Within DFT-HSE06, interstitial Li in zinc-blende CdS in F-43m (with the pure elements as reservoirs) (remark: a lower state may be missing; not checked against measurements) is found to have a formation energy with Fermi level in mid gap of -1.76 eV, a most stable charge with Fermi level in mid gap of 1 e and a formation energy with Fermi level at valence band top (charge +1) of -2.82 eV.